At the PET-OMat-S (machine-learned potential) level, Ca6SnSiO2 (P4/mmm) (P4/mmm order with 33% unlike pairs) shows a volume of 22 Å³ per atom.